DFT results

We ran MS2 on NbVB4 in Pmma (2/2 superlattice) and found that its volume is 9 Å³/atom. When SrCaPt2Ga2 in P-3m1 is calculated with AM05, the volume is 22 Å³/atom. We ran PBEsol+SOC on SrMgS2 in P4/mmm and found that its volume is 23 Å³/atom. We ran PET-OMat-S (machine-learned potential) on La2ZnCd3 in P-6m2 and found that its volume is 26 Å³/atom. We ran rVV10 on SnSTe in P-3m1 and found that its volume is 28 Å³/atom. When Y3Rh2Ag in P4/mmm (+0.75% equibiaxial strain in (001)) is calculated with WC, the volume is 21 Å³/atom. When La3As2Bi in P-3m1 is calculated with DFT (r2SCAN), the volume is 32 Å³/atom. When Ba2BiTaO6 in C2/m is calculated with DFT (PBEsol), the volume is 16 Å³/atom.